We ran r2SCAN+rVV10 on a substitutional copper impurity at the zinc site in LiNbO3-type ZnTiO3 (1 in 8) and found that its total spin magnetic moment of the cell is 1 μB and its largest on-site spin moment is 0.681 μB. We ran r2SCAN+rVV10 on a neutral vacancy on the fluorine sublattice in Cr1 F6 Mg1 in P312 (24-atom cell) and found that its total spin magnetic moment of the cell is 7 μB and its largest on-site spin moment is 2.195 μB.